Calculated properties

We ran HISS on a Ga dangling bond (backed by two As and one O) with added NH2 near the interface of Al2O3 on cation-terminated In0.5Ga0.5As(001) (In0.5Ga0.5As side, 0.4 Å from interface 1, i.e. the upper (001) face of In0.5Ga0.5As with cation termination meeting Al2O3) (remark: one site in one model; the site was built around H, so may be tight; a lower structure may be missing; not checked against measurements) and found that its E_pass with N2 and H2 molecules, E_F at midgap of In0.5Ga0.5As, negative means exothermic is -1.40 eV and its passivation reaction energy (negative if exothermic) from NH3, releasing 1/2 H2, Fermi level at mid-gap of In0.5Ga0.5As is -0.17 eV.